First-principles data

ωB97X-D3(BJ) predicts that an intermediate of the gas-phase ligand exchange Al(N(CH3)2)3 + BH3 → AlH(N(CH3)2)2 + BH2N(CH3)2 (S = 0, new bonds formed and old bonds not yet broken) has a B-N distance (bond that the reaction forms) of 1.61 Å and a B-N Mayer bond order (bond that the reaction forms) of 0.65.
rev-vdW-DF2//r2SCAN+rVV10 predicts that the reaction O-[C4H12NSi]* + Hf(NEtMe)4 → O-Hf(NEtMe)3* + [C4H12NSi]NEtMe (Hf(NEtMe)4 = tetrakis(ethylmethylamido)hafnium) at a full inhibitor layer of bis(dimethylamino)dimethylsilane (bound by SiMe2(NMe2)2 + H* → SiC4H12N* + C2H7N; 2.1 per nm²) on amorphous SiO₂ with 4.1 OH/nm² (lateral cell area: 1.45 nm²) (remark: not checked against measurements; one patch of a glass that a learned potential made; the separated products may be too high; the slab has a lower form) has a reaction energy (from the separated reactants to the separated products) of -0.14 eV.
PBEsol predicts that a rutile TiO₂/GeO₂ (001) superlattice (period of 5 + 1 cation planes, zero-stress cell, C2/m symmetry, axes of the ideal rutile cell with a ≤ b, single domain, constant strain, T = 0 K) (remark: the same calculation in r2SCAN+rVV10 missed its lab check; undoped rutile TiO2 comes out much too soft) has a mean static permittivity of 165, a static permittivity normal to the layers of 205, a static permittivity along a of 144, a static permittivity along b of 144 and a static permittivity along c of 205.
HSE06 on r2SCAN+rVV10 geometries predicts that vacancy-compensated Sr-doped ZrO₂ (monoclinic, P21/c) with 3.12% Sr on cation sites and 1.56% vacancies on O sites (epitaxially strained to the (001) plane of the polar phase at +3% biaxial strain, in its own lowest-energy orientation, single Zr₃₁SrO₆₃ SQS) (remark: not checked against measurements) has a calculated band gap (counting any defect levels) of 5.24 eV.